Task: estimate the PBEsol result for rhombohedral sodium titanium disulfide (space group R-3m) (on the lattice of NaCrS2).
Answer: net spin moment 0.10 Bohr magnetons per atom